Calculations on AlB4N5 (space group Imm2) with mTASK yield a computed band gap Eg of 4.65 eV.
Calculations on NbO8Sc2Ta (space group Pnc2) with r²SCAN yield a computed band gap Eg of 3.42 eV.
With PBEsol, we obtain for Fe7Pd (space group I4/mmm) a computed band gap Eg of 0.00 eV.
With HSE06, we obtain for Cu2La3Sn4 (space group C2/m) (under biaxial strain of +2% in the (100) plane) a computed band gap Eg of 0.00 eV.
Calculations on Hf3PdSb2Zr3 (space group P-62m) with HSE03+SOC yield a computed band gap Eg of 0.00 eV.
With HSE06, we obtain for Mn4O9P2 (space group Pnma) a computed band gap Eg of 3.11 eV.
Calculations on Al3Cu4 (space group I4/mmm) with MS-B86bl yield a computed band gap Eg of 0.00 eV. In experiments on Al3Cu4 (monoclinic), the band gap is 0 eV (metallic, no gap).
Calculations on tin tetrafluoride (space group C2/c) (external pressure of 1 GPa) with HISS yield a computed band gap Eg of 6.70 eV.
Calculations on AgAlInLiS4 (space group I-4) (applied [001]–[100] shear of +2.25%) with HSE06 yield a computed band gap Eg of 3.00 eV.
Calculations on B4Fe4PdPt (space group P4/m) (spin-unpolarized) with HSE06 yield a computed band gap Eg of 0.00 eV.
Calculations on Nb6MoRu (space group Pmmm) with AM05 yield a computed band gap Eg of 0.00 eV.
With LDA, we obtain for CuGaOSe (space group P3m1) (external pressure of 2.5 GPa) a computed band gap Eg of 0.00 eV.
With r²SCAN, we obtain for A15 Cr3Ge (under biaxial strain of -3% in the (111) plane) a computed band gap Eg of 0.00 eV. When unstrained Cr3Ge (A15, Pm-3n) is measured, the band gap is 0 eV (a metal, no gap).
With rMS-RPBEl, we obtain for ZrGe (space group Pnma) a computed band gap Eg of 0.00 eV. In experiments on ZrGe (Pnma), the band gap is 0 eV (metallic, no gap).
Calculations on AgLaO8SSe (space group P3m1) with HSE06 yield a computed band gap Eg of 4.57 eV.
With r²SCAN+D3(BJ), we obtain for C10H10Fe (space group P21/c) a computed band gap Eg of 3.04 eV.